DFT results

With HSE06 (on a learned potential's structures, which DFT didn't relax again where its forces were small, with any size correction from that potential's own relaxations, and in HSE06's lattice), we obtain for VSiO$_3$ (C2/c) a HSE06 diffusion barrier for interstitial copper along the most favourable path of 1.305 eV.
With PBEsol, we obtain for CaAg$_6$Si$_2$ (P4/mmm) a V/N of 17.8 A^3/atom.
Calculations on Fe on Ga's site in InGa3N4 (Cm) with r²SCAN, against HSE06's band edges yield an E$_C$ − E$_D$ of 1.75 eV and an ionization energy of the deepest defect level, measured from the nearer band edge of 0.43 eV.
Calculations on MoRu$_2$ (101) (C2/m) with r2SCAN yield an E$_{vac}$ − E$_F$ of 4.52 eV.